Computed values

When KCuFeSe2 (Cccm, No. 66) is calculated with r2SCAN+rVV10, the volume is 21.5 Å^3/atom. We ran r2SCAN meta-GGA on Co9In2Ga8 (I4/mmm, No. 139) and found that its formation enthalpy is -0.11 eV per atom.